Nb5IrB2 (I4/mcm) was studied in PBE, where its calculated E$_{gap}$ equals 0.00 eV.
Within PBEsol+DMFT at 600 K with U = 5.8 eV, BaLa2Cr2TiO9 (P-3m1) (u: 5.8, double counting: following, kelvin: 600) is found to have a relative DMFT spectral weight of the magnetic ions at the poorer gap edge (taken as 0 for no gap or a gap set by a wide band) of 45 %.
rubidium auride oxide (#63) was studied in HSE06, where its calculated lowest direct bandgap equals 1.44 eV.
Within r2SCAN, YRu$_{3}$P$_{2}$ (#191) is found to have a heat of formation of -0.83 eV/atom.